Calculated properties

1. BaAuIn<sub>3</sub> (I4mm), neutral point defect V<sub>In</sub> (4-fold site), 25-atom cell: HSE06 hybrid DFT density of states within about 0.4 eV of the Fermi level 0.383 states/eV per atom